{"compound": "bare rutile TiO2(110)", "system": "ordered monolayer of the phosphonic acid C12H24F3O3P (R-PO(OH)2 → RPO3H* + H*, R = 12,12,12-trifluorododecyl, H* on a surface anion), 3.92 molecules per nm², 3 per cell", "method": "BEEF-vdW on rev-vdW-DF2 geometries", "remark": "this kind of calculation missed its lab check; sensitive to the slab's thickness; such changes were mostly too negative; not every molecule is bonded to the surface; protons moved, so the layer isn't quite the equation's product", "vacuum level shift ΔE_vac on coating, excluding band bending [eV]": -0.16}
{"compound": "pristine (100) facet of Cu", "system": "ordered monolayer of the phosphonic acid C11H26NO3P (R-PO(OH)2 → RPO3H* + ½ H2, R = 11-aminoundecyl), 5.26 molecules per nm², 2 per cell", "method": "rev-vdW-DF2", "remark": "this kind of calculation missed its lab check; such changes were mostly too negative; a proton has passed between the heads, so the equation gives their average form", "work function difference (coated minus uncoated) [eV]": -0.99}
{"compound": "pristine (110) facet of Ta", "system": "ordered monolayer of the carboxylic acid C12H24O2 (R-COOH → RCOO* + ½ H2, R = undecyl), 5.21 molecules per nm², 2 per cell", "method": "BEEF-vdW on rev-vdW-DF2 geometries", "remark": "this kind of calculation missed its lab check; such changes were mostly too negative; a carboxylate has bent over, and binds through its carbon too", "work function difference (coated minus uncoated) [eV]": -1.17}
{"compound": "bare monoclinic ZrO2(-111) substrate", "system": "ordered monolayer of the carboxylic acid C12H24O3 (R-COOH → RCOO* + H*, R = 11-hydroxyundecyl, H* on a surface anion), 4.51 molecules per nm², 2 per cell", "method": "BEEF-vdW on rev-vdW-DF2 geometries", "remark": "this kind of calculation missed its lab check; such changes were mostly too negative", "vacuum level shift ΔE_vac on coating, excluding band bending [eV]": -1.15}
{"compound": "clean MgO(100) surface", "system": "ordered monolayer of the carboxylic acid C11H5F17O2 (R-COOH → RCOO* + H*, R = 1H,1H,2H,2H-perfluorodecyl, H* on a surface anion), 3.25 molecules per nm², 2 per cell", "method": "optB88-vdW on rev-vdW-DF2 geometries", "remark": "this kind of calculation missed its lab check; such changes were mostly too negative", "vacuum level shift ΔE_vac on coating, excluding band bending [eV]": 2.42}
{"compound": "bare tetragonal SrTiO3(001), SrO-ended", "system": "ordered monolayer of the thiol C12H26S (R-SH → RS* + H*, R = dodecyl, H* on a surface anion), 4.95 molecules per nm², 3 per cell", "method": "rev-vdW-DF2", "remark": "this kind of calculation missed its lab check; such changes were mostly too negative; protons moved, so the layer isn't quite the equation's product", "vacuum level shift ΔE_vac on coating, excluding band bending [eV]": 1.92}
{"compound": "pristine (111) facet of Ni", "system": "ordered monolayer of the carboxylic acid C5H10O2 (R-COOH → RCOO* + ½ H2, R = butyl), 3.85 molecules per nm², 1 per cell", "method": "r²SCAN+rVV10 on rev-vdW-DF2 geometries", "remark": "this kind of calculation missed its lab check; such changes were mostly too negative", "work function difference (coated minus uncoated) [eV]": -1.27}
{"compound": "pristine (111) facet of Ir", "system": "ordered monolayer of the amine C12H27N (R-NH2 → RNH2*, R = dodecyl), 3.93 molecules per nm², 1 per cell", "method": "optB88-vdW on rev-vdW-DF2 geometries", "remark": "this kind of calculation missed its lab check; such changes were mostly too negative; noisy by about 0.05 eV", "work function difference (coated minus uncoated) [eV]": -3.09}
{"compound": "adsorbate-free α-Al2O3(1-102)", "system": "ordered monolayer of the phosphonic acid C10H6F17O3P (R-PO(OH)2 → RPO3H* + H*, R = 1H,1H,2H,2H-perfluorodecyl, H* on a surface anion), 2.05 molecules per nm², 1 per cell", "method": "r²SCAN+rVV10 on rev-vdW-DF2 geometries", "remark": "this kind of calculation missed its lab check; such changes were mostly too negative", "vacuum level shift ΔE_vac on coating, excluding band bending [eV]": 0.65}
{"compound": "pristine (10-10) surface of wurtzite ZnO", "system": "ordered monolayer of the alcohol C12H26O (R-OH → RO* + H*, R = dodecyl, H* on a surface anion), 2.98 molecules per nm², 1 per cell", "method": "rev-vdW-DF2", "remark": "this kind of calculation missed its lab check; such changes were mostly too negative", "vacuum level shift ΔE_vac on coating, excluding band bending [eV]": -0.77}
{"compound": "bare Pt(111)", "system": "ordered monolayer of the alkyne C20H38 (R-C≡CH → RCC* + ½ H2, R = octadecyl), 4.28 molecules per nm², 2 per cell", "method": "r²SCAN+rVV10 on rev-vdW-DF2 geometries", "remark": "this kind of calculation missed its lab check; such changes were mostly too negative; includes a rearrangement of the surface", "work function difference (coated minus uncoated) [eV]": -2.19}
{"compound": "unpassivated (110) face of rutile-structured SnO2", "system": "ordered monolayer of the carboxylic acid C7HF5O2 (R-COOH → RCOO* + H*, R = pentafluorophenyl, H* on a surface anion), 2.33 molecules per nm², 1 per cell", "method": "BEEF-vdW on rev-vdW-DF2 geometries", "remark": "this kind of calculation missed its lab check; sensitive to the slab's thickness; such changes were mostly too negative", "vacuum level shift ΔE_vac on coating, excluding band bending [eV]": -1.20}
{"compound": "pristine (111) facet of Al", "system": "ordered monolayer of the amine C6H7N (R-NH2 → RNH2*, R = phenyl), 4.15 molecules per nm², 2 per cell", "method": "r²SCAN+rVV10 on rev-vdW-DF2 geometries", "remark": "this kind of calculation missed its lab check; such changes were mostly too negative; a thicker slab binds a little more weakly; not every molecule is bonded to the surface", "work function difference (coated minus uncoated) [eV]": -1.48}
{"compound": "uncoated hexagonal La2O3 (0001)", "system": "ordered monolayer of the phosphonic acid C12H27O3P (R-PO(OH)2 → RPO3H* + H*, R = dodecyl, H* on a surface anion), 4.99 molecules per nm², 2 per cell", "method": "BEEF-vdW on rev-vdW-DF2 geometries", "remark": "this kind of calculation missed its lab check; such changes were mostly too negative; protons moved, so the layer isn't quite the equation's product; includes a rearrangement of the surface", "vacuum level shift ΔE_vac on coating, excluding band bending [eV]": -0.06}